Simulation summary

According to HSE06 on r2SCAN geometries, an O atom (bonded to 2 In and 1 Ga; 3.76 Å from the defect) at an O vacancy holding one H (charge -1; as H on metal; the missing O was bonded to 2 In and 1 Ga; nearest metals In at 1.9 Å, Ga at 1.9 Å, In at 2.1 Å, Zn at 3.9 Å and Zn at 3.9 Å) in low-density amorphous InGaZnO4 (5.53 g/cm³) (remark: such values missed their lab check; a learned potential made the glass; metals trap two of the electrons, and in HSE06 such forms are almost never as stable as charge +1) has a ¹⁷O QCC (C_Q) of 5.28 MHz.
At the r2SCAN (VASP) level, Mo_Al at the (111) CTB in Al3Sc intermetallic (Pm-3m, #221) (twin and matrix are mirror images) shows a defect relaxation volume away from the fault, in the bulk-like region of 2.8 Å³.
According to DFT (PBEsol), an interstitial H atom in hcp Ru (lowest-energy structure on the migration pathway) (remark: this method missed its lab check) has a relaxation volume of 2.2 Å³.
At the r2SCAN+rVV10 on rev-vdW-DF2 geometries level, an ordered monolayer of the carboxylic acid C5H10O2 (R-COOH → RCOO* + H*, R = butyl, H* on a surface anion) on bare (001) surface of the monoclinic polymorph of WO3 (molecular coverage 3.69 nm⁻², 2 per periodic cell) (remark: not checked against measurements; protons moved, so the layer isn't quite the equation's product) shows a ΔE_rxn per molecule (vs uncoated surface + gas, negative if favourable) of -1.59 eV.
At the rev-vdW-DF2 level, Ti(CH3)2Cp adsorbed on Al-terminated Al3Ti(110) shows a q_ads (Bader) of -0.82 e, a work function shift on adsorption at 1 adsorbate per 1.4 nm² of -0.61 eV and a maximum harmonic vibrational wavenumber of the adsorbate of 3144 cm-1.
At the DFT (r2SCAN) level, an O atom (bonded to 2 In and 2 Zn; 3.70 Å from the defect) at an O vacancy holding one H (charge +1; as H on metal; the missing O was bonded to 2 In, 1 Ga and 1 Zn; nearest metals In at 2.0 Å, In at 2.2 Å, Zn at 2.5 Å, Ga at 2.8 Å and Zn at 3.6 Å) in amorphous In-Ga-Zn-O (In:Ga:Zn = 5:1:3) (remark: such values missed their lab check; a learned potential made the glass; the structure isn't a minimum in HSE06; the sign means little, as η is near 1) shows a ¹⁷O QCC (C_Q) of -2.34 MHz and a quadrupolar asymmetry of 0.94.
According to rev-vdW-DF2, Re-for-Mo substitution in a suspended 2H Janus MoSSe monolayer has a stable charge state at midgap Fermi level of 1 e.
At the RPBE on rescaled r2SCAN geometries level, a free-standing (110) slab, 1.05 nm thick, of RhAl intermetallic (Pm-3m, #221) (5-monolayer film, J ∥ [001], 300 K) (remark: not checked against measurements) shows a width-normalized ballistic conductance at ΔE_F = -0.2 eV of 8.94 G₀/nm, a width-normalized ballistic conductance at ΔE_F = -0.1 eV of 8.75 G₀/nm, a width-normalized ballistic conductance at ΔE_F = +0.1 eV of 9.08 G₀/nm and a width-normalized ballistic conductance at ΔE_F = +0.2 eV of 9.13 G₀/nm.
At the r2SCAN+rVV10 level, the reaction Ti* + F* + CH4(g) → Ti(CH3)* + HF(g) at a top Ti atom (originally bonded to 4 O and 2 F) on fluorinated anatase TiO2 (101) slab with 10.3 F atoms per square nanometre (surface unit cell of 1.16 nm²) (remark: not checked against measurements; a state may be metastable) shows a ΔE of ligand uptake of 2.01 eV.
According to rev-vdW-DF2, N,N'-diisopropylacetamidine adsorbed on bare Cu(111) (not dissociated, surface concentration 0.67E14 cm-2) (remark: the same calculation in r2SCAN+rVV10 missed its lab check) has an adsorption energy (negative if bound) of -0.82 eV.
According to ωB97M-V/SMD//B3LYP-D4 with 12 explicit outer waters, [Fe(C3H3O4)(H2O)5]²⁺ = [Fe(C3H2O4)(H2O)4]⁺ + H2O + H⁺ (aqueous) (ligand, in any protonation state: malonate) (remark: this method missed its lab check; the method's mean absolute error on like measurements is 1.6 log units) has a pK_a at 25 °C of -2.9 and a ΔG° of reaction at 25 °C of -16.8 kJ/mol.
At the r2SCAN+rVV10 level, a parallel bilayer of BN with its upper layer shifted 5/12 of the cell's long diagonal from Ab Ab stacking (at +4% biaxial strain, sites lettered from the bottom, anions in capitals, Ab Bc is at 1/3) (remark: not checked against measurements) shows an energy relative to Ab Bc stacking of 2.97 meV per unit cell, a vdW gap d_vdW (atomic plane to atomic plane) of 3.319 Å and an electrostatic potential offset between vacuum plateaus (top minus bottom) of 96.1 mV.
At the ωB97M-V//ωB97X-D3(BJ) level, gaseous CuO (name: copper monoxide) (remark: not checked against measurements) shows a vertical ionisation energy (VIE) of 9.28 eV.
According to DFT (PBEsol), H on O's site in MgO (Fm-3m) (charge +1) has a separation between the hydrogen atom and each of its 6 nearest magnesium atoms of 2.19 Å and a H–Mg stretching force constant for the 6 nearest Mg neighbors of -0.2 eV/Å².
According to r2SCAN+rVV10, t-Hf0.5Zr0.5O2:Cr (P42/nmc) with 6.25% Cr on the cation sublattice and 1.56% charge-compensating V_O on the O sublattice (no applied stress, one SQS realization with cell contents Hf15Zr15Cr2O63) (remark: the tetragonal cell is distorted, and is tetragonal only on average) has a density of 8.017 g cm⁻³ and an effective frequency of the polar phonons of 234 cm-1.
At the rev-vdW-DF2 level, the reaction SiH2* → SiH* + H* on Ir(211) (remark: this method missed its lab check; the saddle is mainly another motion than the bond's breaking) shows an E_a from the adsorbed reactant of 0.06 eV.
According to RPBE//rev-vdW-DF2, CHOH(ads) → CH(ads) + OH(ads) on C49-TiSi2(021) (Si termination, a < c < b) has an E_a from the adsorbed reactant of 0.63 eV.
At the LC-ωPBE-D3(BJ)/SMD//B3LYP-D4 level, the H3PO4-aided reaction of Si(NHSiH3)(NH2)2-NH2 (SiN cluster model) with liquid water to break the Si-N bond (associative pathway, 3 additional explicit waters, etchant concentration 1 mol/L) (remark: this method missed its lab check; ωB97M-V's Si-N barriers are far below those from measured etch rates) shows an activation free energy at 25 °C (largest rise from the reactants or any earlier minimum) of 33.5 kJ/mol and a decadic logarithm of the Eyring–Polanyi rate per bond in s⁻¹ at 25 °C with etchant at 1 mol dm⁻³ of 6.9.
According to scalar-relativistic r2SCAN, the isolated neutral Cl–Rb diatomic system (unrestricted formalism, lowest electronic state obtained) has an excess of α over β electrons at an interatomic distance of 1.1 Å of 2, an excess of α over β electrons at an interatomic distance of 1.2 Å of 0.00, an excess of α over β electrons at an interatomic distance of 1.3 Å of 0.00, an excess of α over β electrons at an interatomic distance of 1.4 Å of 2, an excess of α over β electrons at an interatomic distance of 1.5 Å of 2 and an excess of α over β electrons at an interatomic distance of 1.6 Å of 0.00.
At the optB88-vdW//rev-vdW-DF2 level, the reaction SiH3Cl* → SiH2Cl* + H* on Si-terminated CoSi2(111) precovered with 16.1 Si per nm² (1.12 nm² cell) (remark: not checked against measurements) shows a ΔE_rxn (species adsorbed separately) of -0.85 eV.
According to DFT (r2SCAN), an O atom (neighbours Ga at 1.86 Å (which has 4 O), Zn at 1.94 Å (4 O), In at 2.21 Å (5 O); 2.61 Å from the defect) at an O vacancy (charge +2; the missing O was bonded to 2 In and 2 Zn; nearest metals Zn at 2.4 Å, In at 2.4 Å, In at 2.4 Å, Zn at 2.9 Å and Zn at 3.4 Å) in amorphous In-Ga-Zn-O (In:Ga:Zn = 1:1:4) (remark: not checked against measurements; a learned potential made the glass; without the cell's charged background, about 0.2 eV higher per unit of positive charge; with the core hole its sign may differ) has an initial-state oxygen 1s core-electron binding energy minus its mean value in the film without defects of 0.64 eV and an initial-state O 1s core-level binding energy shift relative to the same atom in the defect-free structure of 0.60 eV.
According to r2SCAN+rVV10, the reaction O-H* + Mo(NtBu)2(NMe2)2 → O-Mo(NtBu)2(NMe2)* + HNMe2 (Mo(NtBu)2(NMe2)2 = bis(tert-butylimido)bis(dimethylamido)molybdenum) at a full inhibitor layer of trimethoxy(propyl)silane (bound by Si(nPr)(OMe)3 + H* → SiC5H13O2* + CH4O; 2.8 per nm²) on OH-terminated amorphous SiO2 (4.1 OH nm⁻²) (1.45 nm² surface unit cell) (remark: not checked against measurements; from a constrained structure, not a true saddle; one patch of a glass that a learned potential made; the slab has a lower form) has a ΔE‡ relative to the separated reactants of 4.09 eV and an activation barrier from the adsorbed state of 4.91 eV.
According to r2SCAN + SOC, LuGe2 (Cmcm) (r2SCAN structure, axes c < a < b) has an average carrier speed at the Fermi level of 8.72 ×10⁵ m/s.
According to PBEsol ΔSCF on r2SCAN+rVV10 geometries, a surface Ni atom (bonded to 6 Al and 4 Ni, and to O of the adsorbate; 0.2 Å below the adsorbate-free surface's top heavy atom; one of 2 alike) beside reacted O2 (split into 2 × O (on Al and Ni)) on bare (110) face of NiAl (at a coverage of 1.08/nm²) (remark: its lab check passed, but had no case like this; other products may be lower) has a Ni 2p3/2 binding energy (referenced to the Fermi level, calibrated to one measured line) of 852.49 eV and a Ni 2p3/2 binding energy shift relative to the substrate peak of -0.38 eV.
According to ωB97X-D3(BJ), gaseous Si(vinyl)3⁻ (singlet, anion of: trivinylsilicon) has a shortest distance from the central silicon atom to a ligand carbon atom of 1.912 Å, a center-to-ligand d_max(Si–C) of 1.921 Å, a minimum bond angle θ(C–Si–C) of 97 degrees and a largest C–Si–C bond angle of 100 degrees.
At the r2SCAN + T-matrix level, an interstitial Cl atom in wurtzite AlN (in the q = +1 charge state) (remark: not checked against measurements; the defect's scattering is probably a little low; a weak resonance can come from the cell's size) shows a resonance frequency for phonon scattering of 4.3 THz.
According to harmonic transition-state theory on optB88-vdW//rev-vdW-DF2, BN(CH3)2* dissociation to N(CH3)2* + B* at the (110) surface of tungsten (remark: the same calculation in rev-vdW-DF2 missed its lab check on barriers) has a base-10 logarithm of the forward reaction rate constant in s⁻¹ at 200 °C of -0.4, a base-10 logarithm of the forward reaction rate constant in s⁻¹ at 300 °C of 1.9, a base-10 logarithm of the forward reaction rate constant in s⁻¹ at 400 °C of 3.6 and a log10 of the site-normalized backward rate constant in s⁻¹ at unit coverages, 300 °C of 5.8.
According to RPBE on r2SCAN geometries, Au on N's site in Ti2N (P42/mnm) (remark: not checked against measurements) has a solution energy of Au relative to bulk Au and N2 of 7.31 eV.
According to HSE06 (relaxed in HSE06) + transition-state theory with r2SCAN prefactors, V_O in amorphous In-Ga-Zn-O (In:Ga:Zn = 4:2:3 at. ratio) (simulation cell of 168 atoms, sample ID 5) (remark: a learned potential made the glass; not checked against measurements) has a diffusion activation energy of the defect (charge state +2, 100–400 °C) of 1.56 eV and a log D_0 (base 10, D_0 in cm²/s) from the Arrhenius relation D = D_0 exp(-E_a/kT), q = +2, 100 to 400 °C of -0.9.
At the rev-vdW-DF2 level, MoF3(ads) on Si-terminated MoSi2(112), tetragonal phase shows a minimum adsorbate–surface Mo–Si distance of 2.52 Å, a shortest Mo-Mo bond length at the adsorbate/surface interface of 3.31 Å, a minimum adsorbate–surface F–Si distance of 1.75 Å and a longest intra-adsorbate Mo-F bond length of 2.30 Å.
At the transition-state theory on optB88-vdW//r2SCAN+rVV10 level, 1,3-dimethylimidazol-2-ylidene adsorbed on amorphous Al2O3 with 7.2 OH per nm² (1.11 nm² cell) (remark: not checked against measurements; one patch of a glass that a learned potential made; the slab has a lower form) shows an Arrhenius activation energy for molecular desorption (250 °C) of 1.84 eV, a log10 of the rate coefficient for molecular desorption in s⁻¹ at 150 °C of -3.9, a log10 of the rate coefficient for molecular desorption in s⁻¹ at 250 °C of 0.3, a log10 of the rate coefficient for molecular desorption in s⁻¹ at 350 °C of 3.1 and a log10 of the rate coefficient for molecular desorption in s⁻¹ at 450 °C of 5.2.
According to hybrid DFT (HSE06), a Si atom (bonded to 3 N at 1.69 to 1.70 Å; 0.0 Å from the defect's centre; 2.5 Å into the amorphous Si3N4 from the interface) at a Si dangling bond (backed by three N) (charge +1; 2.5 Å into the amorphous Si3N4 from the interface) in a stack of model 2 of the SiO2/Si3N4 interface (remark: one small model of the interface) has an IAO partial charge on Si in the ground state of 1.52 e.